| crystal | symmetry | system | method | remark | result |
|---|---|---|---|---|---|
| SrIrSi | P2_13 | - | HSE | - | N(E) within ~0.4 eV of EF 0.496 states/eV per atom |
| ordered Cs1.5Rb0.5KSb (11-20) surface | P3m1 | 15.4 Å thick film | DFT-LDA | doubtful: the gap is so narrow that the bands may be crossed or inverted | calculated direct band gap 0.133 eV |